Simulation summary

- thermal ALD of Ir on Ir(111) from IrCp(CO)2, then HI, then H2, doses: 10 Pa for 2 s then 100 Pa for 10 s then 100 Pa for 10 s, with 5 s purges: a mean-field microkinetic model on optB88-vdW//rev-vdW-DF2 (worse than guessing on published processes) (remark: this model missed its lab check; the precursor already loosens a ligand as it lands; the model has no sink for the precursor's carbon, so any that stays limits growth; no growth of Ir, with solid C favoured; that may be false, as this functional puts deposition too far uphill) net areal density of Ir atoms added per cycle at 200 °C 0.00 atoms/nm², net areal density of Ir atoms added per cycle at 300 °C 0.0051 atoms/nm²